B2GP-PLYP-D3(BJ)//ωB97X-D3(BJ) gives the InCl₂ + F channel of gas-phase InFCl₂ dissociation (remark: not checked against measurements) a bond strength (BDE, 0 K) of 4.41 eV.